Simulation summary

clean (100)-oriented TiN surface, trimethoxy(propyl)silane adsorbed, 1.16 nm² cell, gas at 10 Pa / transition-state theory on r2SCAN+rVV10 (remark: not checked against measurements; crowded by its periodic images) / log10 of the equilibrium fractional coverage by the intact molecule, ignoring reactions (250 °C) 0.0